First-principles data

At the r2SCAN+rVV10 level, ScZrTe₄ [#10] shows a mass per unit volume of 5.86 g/cm^3, an energy relative to the most stable decomposition products of 63 meV atom⁻¹, an E_coh of 4.45 eV per atom and an electronic density of states at the Fermi level N(E_F) of 0.36 per eV per atom.